r2SCAN run on ScMg4Zn7 (space group P3m1) finished: shear modulus = 34.6 GPa, Young's modulus = 89.2 GPa, Poisson ratio (ν) = 0.29, volumetric mass density = 4.91 g/cm³, bulk modulus B = 70.2 GPa, universal anisotropy factor AU = 0.20
r²SCAN+rVV10 run on K2Cu5Te5 (space group Cmcm) finished: shear modulus = 14.6 GPa, Young's modulus = 38.0 GPa, Poisson ratio (ν) = 0.30, volumetric mass density = 5.70 g/cm³, bulk modulus B = 30.8 GPa, universal anisotropy factor AU = 0.82
r2SCAN run on Cr3Nb3N (space group Fd-3m, No. 227) finished: shear modulus = 119 GPa, Young's modulus = 301 GPa, Poisson ratio (ν) = 0.27, volumetric mass density = 7.92 g/cm³, bulk modulus B = 214 GPa, universal anisotropy factor AU = 0.04
r2SCAN run on La2PdGa2 (space group C2/m) finished: shear modulus = 26.6 GPa, Young's modulus = 70.6 GPa, Poisson ratio (ν) = 0.33, volumetric mass density = 7.39 g/cm³, bulk modulus B = 67.5 GPa, universal anisotropy factor AU = 3.2
r2SCAN run on Sr2MgZn2 (space group C2/c) finished: shear modulus = 12.2 GPa, Young's modulus = 32.2 GPa, Poisson ratio (ν) = 0.32, volumetric mass density = 3.78 g/cm³, bulk modulus B = 29.4 GPa, universal anisotropy factor AU = 0.67
r²SCAN+rVV10 run on Bi2PtBa (space group Cmmm, No. 65) finished: shear modulus = 22.1 GPa, Young's modulus = 58.5 GPa, Poisson ratio (ν) = 0.32, volumetric mass density = 10.2 g/cm³, bulk modulus B = 53.3 GPa, universal anisotropy factor AU = 4.3
r²SCAN+U run on MnZnMg6O8 (space group P4/mmm, No. 123) finished: shear modulus = 113 GPa, Young's modulus = 277 GPa, Poisson ratio (ν) = 0.22, volumetric mass density = 4.26 g/cm³, bulk modulus B = 168 GPa, universal anisotropy factor AU = 0.19
r2SCAN run on Ga6NbHf (space group P4/mmm, No. 123) finished: shear modulus = 94.6 GPa, Young's modulus = 227 GPa, Poisson ratio (ν) = 0.20, volumetric mass density = 8.84 g/cm³, bulk modulus B = 125 GPa, universal anisotropy factor AU = 0.22